Compound & Symmetry & System & Theory & Work function [eV] \\
\hline
BaSr$_3$Pd & Cmc2$_1$ & (110) slab, slab thickness = 22.2 Å & WC & 1.03 \\
K2PdS2 & - & (100) film, about 9 Å thick, with Rb for the outermost K & r2SCAN & 2.31 \\